Q: What does HSE06 on r2SCAN geometries give for an O atom (bonded to 3 In and 1 Zn; 3.47 Å from the defect) at an O vacancy holding one H (charge -1; as H on metal; the missing O was bonded to 1 In, 1 Ga and 2 Zn; nearest metals Ga at 1.5 Å, In at 1.9 Å, Zn at 2.2 Å, In at 3.0 Å and In at 3.6 Å) in amorphous indium gallium zinc oxide with an atomic ratio of In:Ga:Zn = 2:1:2 (remark: such values missed their lab check; a learned potential made the glass; metals trap two of the electrons, and in HSE06 such forms are almost never as stable as charge +1)?
A: The nuclear quadrupole coupling constant C_Q of ¹⁷O is -2.19 MHz.

Task: estimate the HSE06 on r2SCAN geometries result for an O atom (bonded to 1 In, 1 Ga and 1 Zn; 2.58 Å from the defect) at an O vacancy (charge +2; the missing O was bonded to 1 Ga and 2 Zn; nearest metals Zn at 1.9 Å, Ga at 2.1 Å, Zn at 2.6 Å, Zn at 2.8 Å and Zn at 3.3 Å) in InGaZnO4 with an amorphous structure (remark: such values missed their lab check; a learned potential made the glass).
Answer: nuclear quadrupole coupling constant C_Q of ¹⁷O 4.58 MHz

Task: estimate the LAK on r2SCAN geometries result for an O atom (bonded to 3 In; 3.77 Å from the defect) at interstitial H (charge +1; as a hydroxyl; nearest metals In at 2.5 Å, In at 2.8 Å, In at 2.9 Å, In at 3.1 Å and In at 3.1 Å) in amorphous In-Ga-Zn oxide (In:Ga:Zn = 3:1:1) (remark: such values missed their lab check; a learned potential made the glass).
Answer: nuclear quadrupole coupling constant C_Q of ¹⁷O 2.73 MHz

Task: estimate the LAK on r2SCAN geometries result for an O atom (bonded to 1 In and 3 Zn; 3.35 Å from the defect) at interstitial H (charge -1; as a hydroxyl; nearest metals Zn at 2.4 Å, Zn at 2.5 Å, In at 2.6 Å, Zn at 2.7 Å and In at 2.9 Å) in a-InZnO (In:Zn = 1:5) (remark: such values missed their lab check; a learned potential made the glass; it may ionize in a larger cell; metals trap two of the electrons, and in HSE06 such forms are almost never as stable as charge +1).
Answer: nuclear quadrupole coupling constant C_Q of ¹⁷O -2.17 MHz

Task: estimate the HSE06 on r2SCAN geometries result for an O atom (bonded to 2 In and 2 Zn; 3.60 Å from the defect) at an O vacancy (charge +2; the missing O was bonded to 2 In and 1 Ga; nearest metals In at 2.2 Å, Ga at 2.5 Å, Zn at 3.2 Å, Zn at 3.3 Å and In at 3.3 Å) in amorphous In-Ga-Zn oxide (In:Ga:Zn = 5:1:6) (remark: such values missed their lab check; a learned potential made the glass; includes a lasting rearrangement of the glass).
Answer: nuclear quadrupole coupling constant C_Q of ¹⁷O 5.60 MHz

Task: estimate the r2SCAN result for an O atom (bonded to 1 In, 1 Ga and 2 Zn; 2.62 Å from the defect) at an O vacancy (charge +2; the missing O was bonded to 2 In and 2 Ga; nearest metals In at 2.2 Å, In at 2.5 Å, Ga at 2.5 Å, Ga at 2.6 Å and In at 3.0 Å) in amorphous In-Ga-Zn oxide (In:Ga:Zn = 2:1:1) (remark: such values missed their lab check; a learned potential made the glass; includes a lasting rearrangement of the glass).
Answer: nuclear quadrupole coupling constant C_Q of ¹⁷O -3.13 MHz and asymmetry parameter η of the electric field gradient tensor 0.38

Q: What does LAK on r2SCAN geometries give for an O atom (bonded to 3 In and 1 Zn; 3.89 Å from the defect) at interstitial H (charge +1; as a hydroxyl; nearest metals Zn at 2.5 Å, In at 2.6 Å, Ga at 2.7 Å, In at 2.8 Å and Zn at 2.9 Å) in amorphous indium gallium zinc oxide with an atomic ratio of In:Ga:Zn = 1:1:4 (remark: such values missed their lab check; a learned potential made the glass)?
A: The nuclear quadrupole coupling constant C_Q of ¹⁷O is 2.17 MHz.

Q: What does LAK on r2SCAN geometries give for an O atom (bonded to 3 In and 1 Ga; 3.55 Å from the defect) at interstitial H (charge +1; as a hydroxyl; nearest metals Ga at 2.4 Å, In at 2.7 Å, Ga at 2.8 Å, Ga at 3.0 Å and In at 3.2 Å) in a-InGaO (In:Ga = 2:1) (remark: such values missed their lab check; a learned potential made the glass)?
A: The nuclear quadrupole coupling constant C_Q of ¹⁷O is -3.12 MHz.

Task: estimate the r2SCAN result for an O atom (bonded to 1 In, 1 Ga and 2 Zn at 1.85 to 2.39 Å) in amorphous In-Ga-Zn oxide (In:Ga:Zn = 3:1:2) (defect-free, quenched sample 3) (remark: such values missed their lab check; a learned potential made the glass).
Answer: nuclear quadrupole coupling constant C_Q of ¹⁷O -3.81 MHz and asymmetry parameter η of the electric field gradient tensor 0.88

Q: What does r2SCAN give for an O atom (bonded to 3 In and 1 Ga; 2.87 Å from the defect) at interstitial H (charge -1; as a hydroxyl; nearest metals Ga at 2.3 Å, In at 2.7 Å, Ga at 2.9 Å, In at 2.9 Å and Ga at 2.9 Å) in amorphous indium gallium zinc oxide with an atomic ratio of In:Ga:Zn = 2:2:1 (remark: such values missed their lab check; a learned potential made the glass; metals trap two of the electrons, and in HSE06 such forms are almost never as stable as charge +1)?
A: The nuclear quadrupole coupling constant C_Q of ¹⁷O is 2.37 MHz and the asymmetry parameter η of the electric field gradient tensor is 0.22.

Q: What does HSE06 on r2SCAN geometries give for an O atom (bonded to 2 In and 1 Ga; 3.59 Å from the defect) at interstitial H (charge -1; as a hydroxyl; nearest metals Ga at 2.3 Å, In at 2.4 Å, In at 2.6 Å, Zn at 2.7 Å and In at 2.7 Å) in amorphous In-Ga-Zn oxide (In:Ga:Zn = 4:1:1) (remark: such values missed their lab check; a learned potential made the glass; metals trap two of the electrons, and in HSE06 such forms are almost never as stable as charge +1)?
A: The nuclear quadrupole coupling constant C_Q of ¹⁷O is 5.72 MHz.

Q: What does LAK on r2SCAN geometries give for an O atom (bonded to 1 In, 1 Ga and 1 Zn; 2.75 Å from the defect) at an O vacancy holding one H (charge +1; as H on metal; the missing O was bonded to 2 In and 1 Ga; nearest metals In at 2.0 Å, In at 2.1 Å, Ga at 3.0 Å, In at 3.3 Å and Zn at 3.3 Å) in amorphous indium gallium zinc oxide with an atomic ratio of In:Ga:Zn = 1:2:1 (remark: such values missed their lab check; a learned potential made the glass)?
A: The nuclear quadrupole coupling constant C_Q of ¹⁷O is 4.88 MHz.